PBEsol run on Al2Rh2Co [I4/mmm, No. 139] finished: formation energy = -0.4 eV/atom
LDA run on Ni7Si [P-6m2, No. 187] finished: bulk modulus = 257 GPa